First-principles data

tungsten molybdenum carbide (WMoC) [Pca2_1], (1 0 0) face, slab thickness = 9.0 Å by PBEsol -> surface energy 3.45 J m-2